Calculated properties

bare ruthenium (0001) substrate, band of the antisymmetric C-H stretch of CH3 bonded to Al and Ru (one mode per cell) at the reacting site after the step AlMe3 → AlMe2* + Me*, 1.0 nm² supercell by rev-vdW-DF2 (remark: not checked against measurements; the product may have lower forms) => IR intensity per cell with the field normal to the surface 0.3 km/mol
an O vacancy with 2 N in place of 2 O beside it near the interface of amorphous Al2O3 on amorphous InGaZnO4, 0.6 Å into the amorphous Al2O3 from interface 1 by hybrid DFT (HSE06) (remark: one site in one model; involves a charge at which two N have bonded as N2 or its anion) => net spin moment of the cell at charge +6 0.00 Bohr magnetons